{"compound": "gaseous OsO3F2", "system": "name: difluorotrioxoosmium", "method": "CCSD(T)//ωB97X-D3(BJ)", "remark": "not checked against measurements; a large triples correction; spin-contaminated", "anion vertical detachment energy [eV]": 3.84}